DFT results

formula & space group & method & volume [Å3/atom] \\
\hline
RaSbO$_3$ & #225 & DFT (r2SCAN) & 15.8 \\